Calculated properties

Ge on C's site next to a vacancy of C in C (Fd-3m) (charge +1, spin 1/2, about C2h symmetry, nucleus: C with 4 C at 1.53 to 1.55 Å, 2.44 Å from the atom with the most spin, mean of 4 alike) was studied in r2SCAN on HSE06 geometries, where its integrated spin magnetization in the atom's Voronoi volume equals 0.018 electrons.
The Cl<sub>C</sub>-Be<sub>Si</sub> complex in 4H-silicon carbide (P6<sub>3</sub>mc) (4H polytype, charge 0, spin 1/2, on the hexagonal site of C and the quasi-cubic site of Si, about C1 symmetry, nucleus: Si with 4 C at 1.88 to 1.89 Å and 1 Si at 2.63 Å, 2.63 Å from the atom with the most spin) was studied in PBEsol on HSE06 geometries, where its integrated spin magnetization in the atom's Voronoi volume equals 0.052 electrons.
Within DFT-HSE06, the O<sub>i</sub>-W<sub>Hf</sub> complex in baddeleyite-type hafnium oxide (charge +1, spin 1/2, about C1 symmetry, nucleus: Hf with 8 O at 2.05 to 2.36 Å, 2.11 Å from the atom with the most spin) (remark: this charge is never the stable one) is found to have an integrated spin magnetization in the atom's Voronoi volume of -0.015 electrons, a s contribution to the site's PAW-sphere spin magnetisation of -0.001 electrons, a local p-channel spin population (PAW-sphere projection) of -0.001 electrons and a d-projected spin magnetization within the atom's PAW sphere of -0.015 electrons.
Within PBEsol on HSE06 geometries, a Ga<sub>P</sub> center in zinc blende gallium phosphide (F-43m) (charge -1, spin 1/2, about Cs symmetry, nucleus: Ga with 3 P at 2.35 to 2.37 Å and 1 Ga at 2.52 Å, 2.52 Å from the atom with the most spin) is found to have an integrated spin magnetization in the atom's Voronoi volume of 0.205 electrons.
Ga on Ge's site next to a vacancy of Ge in diamond-cubic Ge (Fd-3m) (at the measured lattice, charge 0, spin 1/2, about Cs symmetry, nucleus: Ge with 4 Ge at 2.45 to 2.48 Å, 2.48 Å from the atom with the most spin, mean of 2 alike) was studied in PBEsol on HSE06 geometries (remark: sensitive to the k-mesh), where its integrated spin magnetization in the atom's Voronoi volume equals 0.035 electrons.
Within r2SCAN on HSE06 geometries, the La<sub>Zr</sub>-Cl<sub>O</sub> complex in m-zirconia (charge -1, spin 1/2, on the O site with 3 Zr at a mean 2.09 Å, about C1 symmetry, nucleus: Cl with 2 Zr at 2.46 to 2.49 Å, 2 O at 2.60 to 2.67 Å and 1 La at 2.78 Å, part of the defect, 2.49 Å from the atom with the most spin) is found to have an integrated spin magnetization in the atom's Voronoi volume of 0.013 electrons.
The Ta<sub>Hf</sub>-N<sub>O</sub> complex in ordered Hf<sub>0.5</sub>Zr<sub>0.5</sub>O<sub>2</sub> (Pc) (polar orthorhombic phase, Hf and Zr in alternate (001) planes, charge -1, spin 1/2, on the O site with 2 Hf and 2 Zr at a mean 2.19 Å, about C1 symmetry, nucleus: Zr with 6 O at 2.07 to 2.28 Å and 1 N at 2.09 Å, 3.42 Å from the atom with the most spin) was studied in DFT-HSE06, where its integrated spin magnetization in the atom's Voronoi volume equals 0.012 electrons, its s contribution to the site's PAW-sphere spin magnetisation equals 0.003 electrons and its d-projected spin magnetization within the atom's PAW sphere equals 0.010 electrons.
A Pt<sub>Si</sub> center in zinc blende Si<sub>0.5</sub>Ge<sub>0.5</sub> (F-43m) (an ordered alloy, charge +1, spin 1/2, about C3v symmetry, nucleus: Pt with 4 Ge at 2.42 to 2.43 Å, part of the defect and with the most spin) was studied in DD-PBE0 on HSE06 geometries (remark: sensitive to the k-mesh), where its integrated spin magnetization in the atom's Voronoi volume equals 0.203 electrons.
The Na<sub>i</sub>-Pt<sub>Si</sub> complex in diamond cubic silicon (Fd-3m) (charge 0, spin 1/2, about C1 symmetry, nucleus: Si with 4 Si at 2.33 to 2.36 Å, 3.96 Å from the atom with the most spin) was studied in DD-PBE0 on HSE06 geometries (remark: the ground state is unsure), where its integrated spin magnetization in the atom's Voronoi volume equals 0.033 electrons.
The Na<sub>i</sub>-Ge<sub>Si</sub> complex in alpha-quartz silica (P3<sub>2</sub>21) (charge 0, spin 1/2, about C1 symmetry, nucleus: Si with 4 O at 1.60 to 1.63 Å, 3.06 Å from the atom with the most spin) was studied in r2SCAN on HSE06 geometries (remark: this charge is never the stable one), where its integrated spin magnetization in the atom's Voronoi volume equals 0.001 electrons.
The H<sub>i</sub>-N<sub>O</sub> complex in hexagonal lanthanum oxide (P-3m1) (charge +1, spin 1/2, on the O site with 6 La at a mean 2.73 Å, about C1 symmetry, nucleus: La with 6 O at 2.27 to 2.69 Å, 1 H at 2.52 Å and 1 N at 2.92 Å, 2.92 Å from the atom with the most spin) was studied in PBEsol on HSE06 geometries (remark: this charge is never the stable one; another electronic state than HSE06's), where its integrated spin magnetization in the atom's Voronoi volume equals -0.001 electrons.
The Li<sub>Ga</sub>-Fe<sub>Ga</sub> complex in monoclinic gallium oxide (charge 0, spin 5/2, on the Ga site with 4 O at a mean 1.84 Å and the Ga site with 6 O at a mean 2.00 Å, about C1 symmetry, nucleus: Fe with 6 O at 1.73 to 2.11 Å, part of the defect and with the most spin) was studied in PBEsol on HSE06 geometries (remark: not a gapped ground state in this method), where its integrated spin magnetization in the atom's Voronoi volume equals 3.163 electrons.
Within r2SCAN on HSE06 geometries, the Be<sub>i</sub>-Mn<sub>Ga</sub> complex in wurtzite gallium nitride (P6<sub>3</sub>mc) (charge +1, spin 5/2, about Cs symmetry, nucleus: Mn with 4 N at 1.97 to 2.18 Å and 1 Be at 2.28 Å, part of the defect and with the most spin) is found to have an integrated spin magnetization in the atom's Voronoi volume of 4.421 electrons.
The Zn<sub>Sn</sub>-Ta<sub>Sn</sub> complex in cassiterite (tin dioxide) (charge 0, spin 1/2, about Cs symmetry, nucleus: Sn with 6 O at 2.03 to 2.09 Å, 4.82 Å from the atom with the most spin, mean of 2 alike) was studied in r2SCAN on HSE06 geometries, where its integrated spin magnetization in the atom's Voronoi volume equals 0.000 electrons.
Within r2SCAN on HSE06 geometries, the Hf<sub>Y</sub>-Al<sub>Y</sub> complex in cubic yttrium oxide (charge 0, spin 1/2, on the Y site with 6 O at a mean 2.28 Å and the Y site with 6 O at a mean 2.28 Å, about C1 symmetry, nucleus: Y with 6 O at 2.26 to 2.35 Å, 3.8 Å from the atom with the most spin) is found to have an integrated spin magnetization in the atom's Voronoi volume of 0.118 electrons.
Within r2SCAN on HSE06 geometries, a Bi<sub>Hf</sub> center in hafnium silicate (I4<sub>1</sub>/amd) (charge 0, spin 1/2, about D2d symmetry, nucleus: Bi with 8 O at 2.21 to 2.35 Å, part of the defect and with the most spin) is found to have an integrated spin magnetization in the atom's Voronoi volume of 0.250 electrons.
Within r2SCAN on HSE06 geometries, F on O's site next to Ge on Al's site in alpha-Al2O3 (R-3c) (charge +1, spin 1/2, about C1 symmetry, nucleus: O with 3 Al at 1.86 to 1.96 Å and 1 Ge at 1.91 Å, 1.91 Å from the atom with the most spin) (remark: this charge is never the stable one) is found to have an integrated spin magnetization in the atom's Voronoi volume of 0.117 electrons.
The Ti<sub>Si</sub>-Si<sub>N</sub> complex in β-silicon nitride (charge +2, spin 3/2, on the N site with 3 Si at a mean 1.74 Å, about Cs symmetry, nucleus: Si with 4 N at 1.73 to 1.75 Å, 4.14 Å from the atom with the most spin, mean of 2 alike) was studied in DD-PBE0 on HSE06 geometries (remark: the ground state is unsure), where its integrated spin magnetization in the atom's Voronoi volume equals 0.007 electrons.
The Te<sub>As</sub>-Ga<sub>As</sub> complex in zinc blende gallium arsenide (charge 0, spin 1/2, about Cs symmetry, nucleus: Ga with 3 As at 2.45 to 2.47 Å and 1 Ga at 2.56 Å, 2.56 Å from the atom with the most spin) was studied in PBEsol on HSE06 geometries, where its integrated spin magnetization in the atom's Voronoi volume equals 0.171 electrons.
Within r2SCAN on HSE06 geometries, Pt on Al's site in wurtzite AlN (P63mc) (charge +1, spin 1, about C3v symmetry, nucleus: Pt with 4 N at 2.03 to 2.05 Å, part of the defect and with the most spin) is found to have an integrated spin magnetization in the atom's Voronoi volume of 0.883 electrons.